DFT results

compound; space group; system; method; remark; isotropic hyperfine parameter a(⁶⁹Ga) [MHz]; anisotropic part (A∥ − a_iso)/2 of the ⁶⁹Ga hyperfine interaction [MHz]
wurtzite GaN; -; interstitial Mo atom (Mo_i), charge +2, spin 1, about Cs symmetry, nucleus: Ga with 4 N at 1.93 to 1.96 Å, 3.88 Å from the atom with the most spin; DD-PBE0 on HSE06 geometries; the isotropic part lacks core polarization; 32.4; 2.25
beta-Ga2O3; C2/m; Mo on Ga's site, charge +2, spin 1/2, on the Ga site with 6 O at a mean 2.00 Å, about Cs symmetry, nucleus: Ga with 4 O at 1.81 to 1.89 Å, 3.37 Å from the atom with the most spin, mean of 2 alike; r2SCAN on HSE06 geometries; "the isotropic part lacks core polarization; in a test radical the isotropic part was over 25% off the all-electron value"; 85.9; 3.98
zincblende GaAs; F-43m; Ga-Ga pair (Ga_As–Ga_As), charge 0, spin 1, about Cs symmetry, nucleus: Ga with 4 Ga at 2.40 to 2.57 Å, part of the defect and with the most spin, mean of 2 alike; HSE06; "the ground state is unsure; the isotropic part lacks core polarization"; -46.0; 40.3
zinc-blende GaP; F-43m; O on P's site next to interstitial H, charge +1, spin 1/2, about Cs symmetry, nucleus: Ga with 4 P at 2.36 Å, 3.74 Å from the atom with the most spin; HSE06; "this charge is never the stable one; the isotropic part lacks core polarization"; 78.9; 4.92